Computed values

Formula, Symmetry, System, Method, Remark, Result
MgZr2Pt9, P4/mmm, "(110) biaxial strain, ε = +2%", PET-MAD-S 1.6 (machine-learned potential), -, "energy relative to the unstrained cell 10.90 meV/atom; mean in-plane stress, positive in tension 5.401 GPa"
RhSn2, I4/mcm, "biaxially strained by +2% in the (001) plane, cell otherwise fixed", GGA-PBEsol, doubtful, energy relative to the unstrained cell 12.93 meV/atom
Hf2Ge, I4/mcm, "(110) biaxial strain, ε = -0.8%", SevenNet-l3i5 (machine-learned potential), -, "energy relative to the unstrained cell 2.001 meV/atom; mean in-plane stress, positive in tension -2.094 GPa"
In3Sb2As, I4/mmm, +0.8% uniaxial strain along [110], PET-OMat-S (machine-learned potential), -, "energy relative to the unstrained cell 0.491 meV/atom; uniaxial stress, positive in tension 0.716 GPa"
alpha-molybdenum trioxide, Pnma, "(010) biaxial strain, ε = +2.4%", r2SCAN+rVV10, -, "energy relative to the unstrained cell 3.765 meV/atom; mean in-plane stress, positive in tension 2.295 GPa"
In6AlSb7, R3m, "+2% uniaxial strain along [0001], other dimensions held", GGA-PBEsol, -, "energy relative to the unstrained cell 3.385 meV/atom; uniaxial stress, positive in tension 1.586 GPa"
CsTmS2, R-3m, +2% biaxial strain in the (0001) plane, SevenNet-l3i5 (machine-learned potential), -, "energy relative to the unstrained cell 5.959 meV/atom; mean in-plane stress, positive in tension 1.629 GPa"
SrCuO2, Cmcm, +2% uniaxial strain along [010], GGA-PBEsol, doubtful, "energy relative to the unstrained cell 2.303 meV/atom; uniaxial stress, positive in tension 2.847 GPa"
Lu6Se5, C2/m, "(001) biaxial strain, ε = +0.8%", PET-OMat-S (machine-learned potential), -, "energy relative to the unstrained cell 0.929 meV/atom; mean in-plane stress, positive in tension 0.777 GPa"
BaAg2SiO3Se, Cmm2, "biaxially strained by +2% in the (100) plane, cell otherwise fixed", r²SCAN, -, "energy relative to the unstrained cell 5.354 meV/atom; mean in-plane stress, positive in tension 2.252 GPa"
B1 yttrium nitride, -, "(110) biaxial strain, ε = -1.6%", DFT-LDA, -, "energy relative to the unstrained cell 9.179 meV/atom; mean in-plane stress, positive in tension -6.750 GPa"
Na2UO4, Pbam, +1.5% shear strain between [100] and [010], r²SCAN, -, energy relative to the unstrained cell 0.291 meV/atom; shear stress 0.449 GPa
B2 PdAl, -, "(001) biaxial strain, ε = +0.8%", PET-OMAD-S (machine-learned potential), -, "energy relative to the unstrained cell 0.846 meV/atom; mean in-plane stress, positive in tension 1.159 GPa"
HfPtNi4, F-43m, applied [001]–[110] shear of +3.38%, PET-OMAD-S (machine-learned potential), -, energy relative to the unstrained cell 4.552 meV/atom; shear stress 3.522 GPa
orthorhombic SiS2, Ibam, -1.5% biaxial strain in the (010) plane, PBEsol+D3, doubtful: it relaxed to a cell whose proportions differ from the given one's by over 8%, "energy relative to the unstrained cell 2.327 meV/atom; mean in-plane stress, positive in tension -0.961 GPa"
CsKTi2O12I2, C2, "(001) biaxial strain, ε = +1.6%", PET-MAD-S 1.6+D3(BJ) (machine-learned potential), -, "energy relative to the unstrained cell 1.834 meV/atom; mean in-plane stress, positive in tension 1.127 GPa"
WMo2Se6, P-6m2, "(0001) biaxial strain, ε = +3%", PET-OMAD-S+D3(BJ) (machine-learned potential), -, "energy relative to the unstrained cell 24.02 meV/atom; mean in-plane stress, positive in tension 6.341 GPa"
TiTa2Ge6, C222, "ε_[001] = +2.4%, uniaxial", GGA-PBEsol, doubtful, energy relative to the unstrained cell 9.417 meV/atom
RbLi2BrCl2, Immm, "ε_[010] = -0.8%, uniaxial", r²SCAN, -, "energy relative to the unstrained cell 0.118 meV/atom; uniaxial stress, positive in tension -0.191 GPa"
MgPb3S3Se, R3m, "(0001) biaxial strain, ε = +4.5%", AM05, -, "energy relative to the unstrained cell 24.32 meV/atom; mean in-plane stress, positive in tension 3.460 GPa"
alpha-germanium selenide, Pnma, "(001) biaxial strain, ε = -1.5%", r2SCAN+rVV10, -, "energy relative to the unstrained cell 1.755 meV/atom; mean in-plane stress, positive in tension -0.826 GPa"
CeNi2P2, I4/mmm, "+1.6% biaxial strain in the (100) plane, other dimensions held", GGA-PBEsol, -, "energy relative to the unstrained cell 7.779 meV/atom; mean in-plane stress, positive in tension 5.341 GPa"
Ba2CdN2, I4/mmm, +1% uniaxial strain along [110], MACE-MPA-0 (machine-learned potential), -, "energy relative to the unstrained cell 0.335 meV/atom; uniaxial stress, positive in tension 0.437 GPa"
Hf2Ga3, Cmcm, "ε_[010] = +0.75%, uniaxial", PET-OMat-S (machine-learned potential), -, "energy relative to the unstrained cell 0.178 meV/atom; uniaxial stress, positive in tension 0.671 GPa"
Mg2Cd3ZnO6, P2/m, -1% uniaxial strain along [010], SevenNet-l3i5 (machine-learned potential), -, "energy relative to the unstrained cell 0.560 meV/atom; uniaxial stress, positive in tension -1.479 GPa"
C3H12AlN, R3m, "(11-20) biaxial strain, ε = +3.6%", r2SCAN+D3(BJ), -, "energy relative to the unstrained cell 0.760 meV/atom; mean in-plane stress, positive in tension 0.332 GPa"
CaCd2P2, P-3m1, +1% biaxial strain in the (0001) plane, DFT-LDA, -, "energy relative to the unstrained cell 1.938 meV/atom; mean in-plane stress, positive in tension 1.531 GPa"
C5H4F2OS2, C2/c, "(100) biaxial strain, ε = +0.5%", r2SCAN+D3(BJ), -, "energy relative to the unstrained cell 0.056 meV/atom; mean in-plane stress, positive in tension 0.158 GPa"
Ni5Cu, P-6m2, "(0001) biaxial strain, ε = -1.5%", MEAM (force field), -, "energy relative to the unstrained cell 6.727 meV/atom; mean in-plane stress, positive in tension -6.774 GPa"
PtCo3Ni, R3m, "ε_[010] = -0.75%, uniaxial", EAM (force field), -, "energy relative to the unstrained cell 0.326 meV/atom; uniaxial stress, positive in tension -1.197 GPa"
ZrSe2O6, P-3m1, "(0001) biaxial strain, ε = +1.5%", MACE-MPA-0+D3(BJ) (machine-learned potential), -, "energy relative to the unstrained cell 3.814 meV/atom; mean in-plane stress, positive in tension 2.513 GPa"
Cs2PdF3Br, Amm2, -0.75% biaxial strain in the (001) plane, SevenNet-0+D3(BJ) (machine-learned potential), -, "energy relative to the unstrained cell 0.311 meV/atom; mean in-plane stress, positive in tension -0.254 GPa"